Computed values

| Compound | Symmetry | System | Functional | Result |
|---|---|---|---|---|
| Cd3SSeTe(0 1 0) slab | Cc | 7.5 Å film | HSE | mean nearest-neighbour distance 2.567 Å; separation of the film's two opposite outermost atomic planes 6.089 Å; minimum interatomic distance 2.435 Å |
| Ta2Co6B | Fm-3m | (111) surface, 8.5 Å film | GGA-PBEsol | mean nearest-neighbour distance 2.038 Å; separation of the film's two opposite outermost atomic planes 6.354 Å; minimum interatomic distance 1.890 Å |
| orthorhombic zirconium monogermanide (ZrGe) | Cmcm | (010) facet, 15.1 Å thick | r²SCAN | mean nearest-neighbour distance 2.738 Å; separation of the film's two opposite outermost atomic planes 12.83 Å; minimum interatomic distance 2.699 Å |
| ScNbSi | P4/nmm | (100) surface, 5.8 Å film | r²SCAN | mean nearest-neighbour distance 2.693 Å; separation of the film's two opposite outermost atomic planes 3.845 Å; minimum interatomic distance 2.645 Å |
| monoclinic PtCu$_5$(001) surface | P2/m | 12.5 Å thick | r²SCAN | mean nearest-neighbour distance 2.526 Å; separation of the film's two opposite outermost atomic planes 10.47 Å; minimum interatomic distance 2.491 Å |
| tetragonal CsRbOsO$_4$(100) surface | I$\bar{4}$ | 16.6 Å thick | HSE | mean nearest-neighbour distance 2.092 Å; separation of the film's two opposite outermost atomic planes 15.46 Å; minimum interatomic distance 1.740 Å |
| Co3B | Pnma | (100) surface, 7.6 Å film | r²SCAN | mean nearest-neighbour distance 2.001 Å; separation of the film's two opposite outermost atomic planes 6.977 Å; minimum interatomic distance 1.911 Å |
| monoclinic Ta$_3$WMo(001) surface | C2/m | 11.1 Å thick | r²SCAN | mean nearest-neighbour distance 2.672 Å; separation of the film's two opposite outermost atomic planes 9.971 Å; minimum interatomic distance 2.566 Å |
| Cd2ZnSeTe2 | Cmc21 | (100) surface, 19.8 Å film | HSE | mean nearest-neighbour distance 2.614 Å; separation of the film's two opposite outermost atomic planes 18.01 Å; minimum interatomic distance 2.482 Å |
| monoclinic Zr$_2$TaSe$_5$Te | Cm | atomically thin sheet, 2-layer | r2SCAN+D3(BJ) | mean nearest-neighbour distance 2.658 Å; vertical distance between the top and bottom atoms 9.894 Å; mean interlayer spacing ⟨d⟩ 6.393 Å |
| tetragonal Fe$_8$Co(100) surface | I4/mmm | 8.4 Å thick | r²SCAN | mean nearest-neighbour distance 2.439 Å; separation of the film's two opposite outermost atomic planes 7.098 Å; minimum interatomic distance 2.415 Å |
| ThPtAl | P-62m | (10-10) surface, 6.2 Å film | r²SCAN | mean nearest-neighbour distance 2.733 Å; separation of the film's two opposite outermost atomic planes 5.055 Å; minimum interatomic distance 2.589 Å |
| tetragonal HfTiNbPd(110) surface | P4mm | 6.9 Å thick | r²SCAN | mean nearest-neighbour distance 2.718 Å; separation of the film's two opposite outermost atomic planes 4.717 Å; minimum interatomic distance 2.676 Å |
| monoclinic MgHgS$_2$(010) surface | Cm | 9.4 Å thick | GGA-PBEsol | mean nearest-neighbour distance 2.410 Å; minimum interatomic distance 2.326 Å |
| tetragonal Ru$_2$RhPt(110) surface | P4mm | 7.6 Å thick | r²SCAN | mean nearest-neighbour distance 2.574 Å; separation of the film's two opposite outermost atomic planes 5.711 Å; minimum interatomic distance 2.506 Å |
| monoclinic AgPbAsS$_3$(001) surface | P2$_1$/c | 3.6 Å thick | HSE | mean nearest-neighbour distance 2.391 Å; separation of the film's two opposite outermost atomic planes 2.046 Å; minimum interatomic distance 2.271 Å |